monoclinic platinum tin oxide PtSn$_3$O$_5$ in Pc, #7 by r2SCAN+rVV10 => crystallographic density D$_x$ 8.40 g/cm³, energy of cohesion 4.91 eV/atom, DOS at the Fermi level 0.118 per eV per atom
corundum-type gallia by r2SCANh => theoretical band gap 4.57 eV [expt.: band gap = 5.1 eV (α, corundum)]
chalcopyrite BeCN$_2$, compare: structure by LDA against the same structure relaxed again => LDA energy relative to the lower-energy structure reported for its trial 56 meV/atom
monoclinic strontium zinc nickel oxide SrZnNiO$_3$ in P2$_1$/m, #11 by r2SCAN+U => mean atomic volume 12.8 Å³/atom
orthorhombic Ta$_3$Fe$_3$Co$_3$ZnAl$_2$ in Imm2, #44 by DFT-r2SCAN => shear modulus of elasticity 119 GPa, Young's modulus 293 GPa
rhombohedral Li$_2$Mg(CO$_3$)$_2$ in R-3, #148 by DFT-HSE06 => theoretical band gap 6.60 eV
hexagonal nickel monoxide in P6$_3$/mmc, #194 by DFT-HSE06 => largest atomic magnetic moment 1.67 Bohr magnetons, magnetization 0.00 T, FM stabilisation energy against the most favourable competing order -82 meV per magnetic atom [expt.: NiO (Fm-3m): ordered moment = 1.77 μB (for Ni)]
InCrBr7 in P-1 by r2SCAN+U+rVV10 (remark: the magnetic order is undecided) => largest atomic magnetic moment 2.92 Bohr magnetons
Cs2AuBi in P42/m, (001) surface by DFT-r2SCAN => γ$_{surf}$ 0.12 J/m²
tetragonal intermetallic Y$_2$IrAuBi$_2$ in P-4m2, #115 by r2SCAN+D4 => mean atomic volume 25.3 Å³/atom
triclinic indium aluminum titanium oxide InAl$_2$TiO$_6$ in P-1, #2 by r2SCAN+U => E$_f$ -2.93 eV/atom
hexagonal magnesium telluride in P6$_4$22, #181, (10-10) slab by r2SCAN+rVV10 (remark: perhaps lowered by a distortion) => γ$_{surf}$ 0.43 J/m²
orthorhombic Li$_6$Ni$_2$MnSc$_2$VMo$_4$O$_{16}$ in P222, #16 by r2SCAN+U => mean atomic volume 9.9 Å³/atom
Ni3BeSi4 in R-3m, double counting: fixed, bands: r2scan, kelvin: 600 by r2SCAN+DMFT at 600 K with a fixed double counting => magnetic-ion contribution to the states at the poorer edge of the DMFT gap (0 if there is no gap or a wide band sets it) 0.00 %
monoclinic ScSi$_2$O$_6$ in C2/c, #15 by DFT-r2SCAN => E$_f$ -3.07 eV/atom
C1b MnNiSb, (110) slab by DFT-r2SCAN => γ$_{surf}$ 1.31 J/m²
monoclinic intermetallic Sc$_2$Re in Pm, #6 by DFT-r2SCAN => mean atomic volume 21.1 Å³/atom
monoclinic CoWO3(CO3) in P2_1/c by r2SCAN+U+rVV10 => mean atomic volume 10.4 Å³/atom
monoclinic CaYTiNbO$_6$ in Cc, #9 by DFT-r2SCAN => crystallographic density D$_x$ 5.13 g/cm³, signed distance to the hull of all other phases (positive above) 109 meV/atom, energy of cohesion 6.71 eV/atom, DOS at the Fermi level 0.20 per eV per atom
cubic lead nickel oxide Pb$_3$Ni$_3$O$_{11}$ in Pn-3, #201 by DFT-r2SCAN => mean atomic volume 10.5 Å³/atom
triclinic HfTiSbSe$_6$ in P-1, #2 by r2SCAN+rVV10 => crystallographic density D$_x$ 5.92 g/cm³, signed distance to the hull of all other phases (positive above) 63 meV/atom, energy of cohesion 4.37 eV/atom
orthorhombic strontium chromium titanium oxide Sr$_2$CrTiO$_6$ in Cmmm, #65 by r2SCAN+U => largest atomic magnetic moment 1.65 Bohr magnetons, magnetization 0.00 T, FM stabilisation energy against the most favourable competing order -2 meV per magnetic atom
monoclinic gold tin oxide Au$_2$SnO$_4$ in P2$_1$, #4 by r2SCAN+rVV10 => E$_f$ -0.85 eV/atom
trigonal yttrium niobium fluoride YNbF$_6$ in P3, #143 by DFT-r2SCAN => crystallographic density D$_x$ 3.64 g/cm³, signed distance to the hull of all other phases (positive above) 102 meV/atom, energy of cohesion 5.68 eV/atom, DOS at the Fermi level 0.15 per eV per atom
hexagonal titanium vanadium nitride Ti$_3$V$_2$N$_5$ in P6$_3$/mmc, #194, (10-17) slab by DFT-PBEsol => γ$_{surf}$ 2.30 J/m²
rhombohedral magnesium vanadium technetium oxide Mg$_4$V$_7$Tc$_5$O$_{24}$ in R3, #146, (11-20) slab by DFT-r2SCAN => γ$_{surf}$ 1.52 J/m²
Mn3CoNiB5 in Cmcm by DFT-r2SCAN => shear modulus of elasticity 165 GPa, Young's modulus 400 GPa
hexagonal zirconium tungsten selenide ZrWSe$_4$ in P6$_3$/mmc, #194 by r2SCAN+rVV10 => theoretical band gap 0.00 eV
monoclinic Fe$_2$ScSbS$_5$ in P2$_1$/c, #14 by r2SCAN+rVV10 => net magnetization 0.00 μ_B/atom
hexagonal zirconium mononitride in P6$_3$/mmc, #194, (20-23) slab by DFT-PBEsol (remark: perhaps lowered by a distortion) => γ$_{surf}$ 1.99 J/m²
cubic intermetallic Fe$_6$NiPt in Fm-3m, #225 by DFT-r2SCAN => largest atomic magnetic moment 3.02 Bohr magnetons, magnetization 2.17 T, magnitude of the spin polarisation of the Fermi-level density of states 72 %, FM stabilisation energy against the most favourable competing order 113 meV per magnetic atom
BeO in I41md by DD-r2SCANH => energy by which the lowest direct gap exceeds the band gap with the DD-r2SCANH functional 0.82 eV